formula & functional & shortest distance to an Os atom at the most stable adsorption site [Å] & vertical distance above the outermost atom of the clean surface, at the minimum-energy site [Å] & Bader charge in the ground-state adsorption site [e] & adatom local spin magnetic moment, magnitude, by Hirshfeld analysis at the energetically most favourable site [μB] & energy in the hcp hollow less that in the fcc hollow [eV] \\
\hline
lone Mg ad-atom on Os(0001) & r2SCAN+rVV10 & 2.69 & 2.14 & 1.34 & 0.00 & -0.049 \\